Calculated properties

1. reaction SiH4* → SiH3* + H* on Si-terminated CoSi2(111) precovered with 2.7 Me-amd per nm², 1.49 nm² cell, Me-amd: N,N'-dimethylacetamidinate: r2SCAN+rVV10//rev-vdW-DF2 (remark: the same calculation in rev-vdW-DF2 missed its lab check on clean surfaces' barriers; the layer has a lower arrangement that the search missed; counts from the reactant's rearranged layer) transition-state energy referenced to the vapor-phase reactant 0.04 eV
2. surface reaction in which Ir(cod)(Cp)* splits into Ir(cyclo[CCH₂CH₂CHCHCH₂CH₂CH])(Cp)* and H* on an Ir(211) slab, cod: 1,5-cyclooctadiene: rev-vdW-DF2 (remark: this method missed its lab check; the barrier may be far too high, as the path may not begin at the reactant's lowest pose) transition-state energy referenced to the vapor-phase reactant -2.93 eV
3. the reaction WO2Cl2* → WOCl2* + O* on Si-terminated tetragonal WSi2(112) precovered with 4.8 CH3 per nm², 1.24 nm² cell: r2SCAN+rVV10//rev-vdW-DF2 (remark: the same calculation in rev-vdW-DF2 missed its lab check on clean surfaces' barriers; the saddle has no imaginary mode on a rigid slab; the surface itself rearranges; the layer rearranges into a higher form than its reference, and a lower one may exist) transition-state energy referenced to the vapor-phase reactant -1.18 eV, ΔΔE_TS (covered − clean, each vs. gas phase) 0.98 eV
4. elementary step HCOOH* → HCOO* + H* on Cl-covered Ru(0001) with 5.9 preadsorbed Cl atoms per nm², surface cell area 1.02 nm²: optB88-vdW//rev-vdW-DF2 (remark: the same calculation in rev-vdW-DF2 missed its lab check on clean surfaces' barriers; any barrier to entering the layer is left out) transition-state energy referenced to the vapor-phase reactant -0.52 eV